Simulation summary

amorphous InGaZnO4 (cooled at 3 K/ps), H atom (neighbours Zn at 1.61 Å (which has 3 O), Zn at 1.92 Å (4 O); nearest O at 2.48 and 2.51 Å) at interstitial H (charge -1; as H on metal; nearest metals Zn at 1.6 Å, Zn at 1.9 Å, In at 2.5 Å, Zn at 2.7 Å and In at 2.8 Å) | LAK on r2SCAN geometries (remark: such values missed their lab check, which had only other elements; a learned potential made the glass; usually not the lowest form at this charge; includes a lasting rearrangement of the glass) | C_Q(²H): 0.056 MHz | quadrupolar asymmetry: 0.16
unmodified (-111) face of monoclinic-phase HfO2, reaction Hf* + 4 CH3SH(g) → Hf vacancy holding 4 H + Hf(SCH3)4(g) at a top Hf atom (originally bonded to 6 O), 1.31 nm² cell | r2SCAN+rVV10 (remark: this method missed its lab check on which materials etch; the last uptake includes an O atom's return to its site) | overall reaction energy per removed atom: 1.13 eV
thermal ALD of NiAl on Al/Ni-terminated NiAl(110) from Ni(PF3)4, then Al(CH3)3, doses: 10 Pa for 2 s then 100 Pa for 10 s, with 5 s purges | a mean-field microkinetic model on rev-vdW-DF2 (worse than guessing on published processes) (remark: this model missed its lab check; saturation is unsure, as dense layers rebuild the surface; no growth of NiAl, with solid C favoured; that may be false, as this functional puts deposition too far uphill) | net Al deposition per ALD cycle at 100 °C: 0.00 atoms/nm² | net Ni deposition per ALD cycle at 100 °C: 0.00 atoms/nm² | net Al deposition per ALD cycle at 200 °C: 0.00 atoms/nm² | net Ni deposition per ALD cycle at 200 °C: 0.00 atoms/nm²
BN in F-43m, perfect 60° dislocation, Burgers vector 1/2⟨110⟩, line along ⟨110⟩, glide plane (111), lowest core structure found, dipole array with cores 12 Å apart | HSE06 on r2SCAN geometries (remark: not checked against measurements) | total dislocation energy per unit length, core plus elastic, averaged over the B and N cores: 3.661 eV/Å
beta-Si3N4, Zr_Si, neutral, 1e20 defects/cm³ | HSE06 (partly with r2SCAN force constants) + T-matrix and Boltzmann transport (remark: the same calculation in r2SCAN missed its lab check; this method makes the pure crystal's conductivity far too high) | average phonon-defect scattering rate at 2 THz: 3.6 ns⁻¹ | average phonon-defect scattering rate at 3 THz: 87 ns⁻¹ | average phonon-defect scattering rate at 4 THz: 360 ns⁻¹ | average phonon-defect scattering rate at 6 THz: 150 ns⁻¹ | average phonon-defect scattering rate at 8 THz: 160 ns⁻¹ | average phonon-defect scattering rate at 12 THz: 130 ns⁻¹
amorphous silicon oxycarbide with 9% C and no H (modelled as Si42C10O64), reaction Si-O + HCl → Si-Cl + H-O of one molecule with one Si-O bond, at one 1.66 Å bond picked as typical, with the attacked Si bonded to 3 O and 1 C, and the leaving O to 2 Si at an angle of 129° to the bond | transition-state theory on r2SCAN+rVV10 (remark: not checked against measurements; the glass is a bond-switching model; no tunnelling or back reaction) | log10 of the frequency factor in s⁻¹ at 900 °C, zero-point term included: 11.2
polar Pca2₁ HfO2 with cation-site fractions of 6.25% Sc and 3.12% W, stress-free, one quasi-random Hf29Sc2WO64 cell | r2SCAN+rVV10 | ε_r^S (static, mean): 21.7 | ε_a at fixed strain (static, long axis): 19.2 | κ along b (static, fixed strain): 23.6 | static dielectric constant parallel to the polarization axis c at constant strain: 22.3
aqueous cleavage of the Si-H bond of Si(SiH3)3-H (a cluster model of silicon) by water (helped by ethylenediamine), 3 further explicit waters, etchant at 1 mol/L, associative path | ωB97M-V/SMD//B3LYP-D4 (remark: this method missed its lab check; the change with temperature is unreliable) | maximum Gibbs energy rise from the reactants or any minimum to a later transition state at 80 °C: 100.6 kJ/mol | log10 of the pseudo-first-order Eyring rate constant per bond in s⁻¹ at 80 °C and 1 mol/L etchant: -2.0
a single Ta adatom on bare GaAs(110), including any reaction with the surface | rev-vdW-DF2 (remark: the same calculation in r2SCAN+rVV10 missed its lab check; it reacts with the surface, and a lower structure may well be missing) | adatom adsorption energy vs. free atom, sign chosen so that positive means bound: 5.50 eV
*Ta(CH2)(CH3) → *Ta(CH3) + *CH2 on the Al-terminated (110) facet of Al3Ta | r2SCAN+rVV10//rev-vdW-DF2 (remark: this method puts whole depositions too far uphill) | reaction energy relative to isolated adsorbed species, without coadsorbate interactions: 0.97 eV
reaction MoI4(gas) + 4/3 NH3(gas) ⟶ Mo(solid) + 2/3 N2(gas) + 4 HI(gas) | optB88-vdW//rev-vdW-DF2 (remark: this method missed its lab check, putting depositions too far uphill) | electronic reaction energy ΔE_r: 2.30 eV | Gibbs free energy of reaction at 200 °C and 1 bar partial pressure of each gas: 0.43 eV | Gibbs free energy of reaction at 300 °C and 1 bar partial pressure of each gas: 0.15 eV | Gibbs free energy of reaction at 400 °C and 1 bar partial pressure of each gas: -0.14 eV
monoclinic ZrO2, (F_O–H_i) defect complex, in its lowest form at each charge | HSE06 (remark: the pair may not be bound; it may have changed its form; not checked against measurements) | CTL (+2/0) referenced to the valence band edge, -2% in-plane biaxial strain on (001): 3.808 eV
H3PO4-induced splitting of Ga(OH)2(H2O)-AsH2 (GaAs model cluster) at its Ga–As bond under aqueous conditions, 4 further explicit waters, etchant at 1 mol/L, a path on which the metal first binds the new group | ωB97M-V/SMD//B3LYP-D4 (remark: this method missed its lab check; includes the metal's uptake of water; the metal may hold too few waters) | Gibbs free energy of the reactant complex relative to the separated reactants at 25 °C: -20.2 kJ/mol | ΔG‡(TS1) vs. separated reactants (Ga–O formation, 25 °C): 9.7 kJ/mol | free-energy difference at 25 °C (first intermediate, with the bond intact and a non-water entering group attached to the metal, minus separated reactants): -34.5 kJ/mol | Gibbs free energy of TS2 (2 H transfers) relative to the separated reactants at 25 °C: 47.0 kJ/mol | ΔG(separated reactants → Int2) at 25 °C, with the bond still intact and a new ligand other than water on the metal: -5.0 kJ/mol | free energy at 25 °C of the third activated complex (cleavage of the Ga-As bond) with the separated reactants taken as zero: 0.0 kJ/mol
NiSi2 thermal ALD with sequential Ni(Cp)2 and SiH2Cl2 pulses on Si-terminated NiSi2(111), doses: 10 Pa for 2 s then 100 Pa for 10 s, with 5 s purges | a mean-field microkinetic model on optB88-vdW//rev-vdW-DF2 (worse than guessing on published processes) (remark: this model missed its lab check; growth from the precursor alone may be false; the model has no sink for the precursor's carbon, so any that stays limits growth; some by-products' volatility is assumed; saturation is unsure, as dense layers rebuild the surface; no growth of NiSi2, with solid C favoured; that may be false, as this functional puts deposition too far uphill) | net Ni deposition per ALD cycle at 200 °C: 0.00 atoms/nm² | net Si deposition per ALD cycle at 200 °C: 0.00 atoms/nm²
the gas-phase dissociation SnEt⁺ → Sn + C2H5⁺ | ωB97M-V//ωB97X-D3(BJ) (remark: not checked against measurements; an atom's spin-orbit lowering may be too small) | energy of dissociation at 0 K: 3.38 eV
clean Ag(100) surface after uptake of 18.1 Cl atoms/nm², reaction HCl(g) → Cl(surface) + 1/2 H2(g), 1.33 nm² cell | RPBE//r2SCAN+rVV10 (remark: r2SCAN+rVV10 missed its lab check; a rebuilt layer, which a real surface needn't reach) | mean differential reaction energy over the range from zero to this coverage: -0.08 eV
fcc Rh(111) roughened by a two-layer-high mound of about one monolayer of its own atoms, 100 Å² surface cell | LAK + Boltzmann transport (remark: the same calculation in r2SCAN missed its lab check) | complement of the specularity parameter, 1 - p (0 for specular scattering): 0.957 | Δρ·d per surface, thick-film limit: 4.96 μΩ cm nm
gas-phase dissociation MgCp(SMe)⁺ → MgCp + SMe⁺ | ωB97M-V//ωB97X-D3(BJ) (remark: not checked against measurements) | energy of dissociation at 0 K: 4.46 eV
hydroxylated (1-102) surface of α-Al2O3 with OH coverages of 4.1 nm⁻² (terminal) and 4.1 nm⁻² (bridging), surface O atom (bonded to H and 3 Al; donating an H bond to O; 1.3 Å below the surface's top heavy atom; one of 5 alike) | r2SCAN on r2SCAN+rVV10 geometries | Bader effective charge of oxygen in the ground state: -1.54 e | Bader charge on core-ionised O, counting the hole's positive charge: -0.95 e
amorphous form of In2O3, O atom (bonded to 3 In at 2.12 to 2.16 Å), defect-free, quenched sample 3 | r2SCAN with semicore states (remark: such values missed their lab check; a learned potential made the glass) | oxygen-17 quadrupolar coupling C_Q: 2.72 MHz
a-HfO2/a-InGaZnO4 interface with a nearby oxygen vacancy, 2.6 Å into the amorphous InGaZnO4 from interface 2, total charge +1, reaction: H in the O vacancy → the vacancy + H on a nearby anion | r²SCAN (remark: one path at one site in one model; only H's modes are counted; not checked against measurements) | zero-point energy correction to the forward activation energy, with hydrogen: -0.062 eV | ΔZPE of the forward barrier for D: -0.044 eV | ΔZPE of the reverse barrier with hydrogen: -0.204 eV | zero-point contribution to the barrier of the back reaction with deuterium: -0.144 eV | ZPE correction to the reaction energy (H): 0.142 eV | ZPE(final state) − ZPE(initial state), D isotope: 0.100 eV
α-cristobalite SiO2(101) surface with 4.9 NH2/nm², band of the antisymmetric N-H stretch of weakly hydrogen-bonded NH2 bonded to Si (7 modes per cell) at the reacting site before the step N-H* + HfCl4 → N-HfCl3* + HCl, 1.6 nm² cell | HSE06-D3(BJ) (remark: such values missed their lab check in r2SCAN+rVV10; one of several forms of this termination) | intensity-weighted mean harmonic frequency: 3640 1/cm
iron-doped wurtzite GaN (8.33% of cation sites), stress-free, one quasi-random Ga44Fe4N48 cell | r2SCAN+rVV10 | effective coordination number of Ga: 4.0 | mean Ga bond length: 1.944 angstrom | effective coordination number of Fe: 4.0 | mean Fe bond length: 1.964 angstrom | effective coordination number of N: 4.0 | mean N bond length: 1.946 angstrom
SiMe3(OMe) adsorbed on diamond(100)-(2×1), with one H on each dimer atom, coverage 0.99 per nm², intact | ωB97M-V//r2SCAN+rVV10 (remark: not checked against measurements) | adsorbate binding energy E_b (more negative = stronger binding): -0.52 eV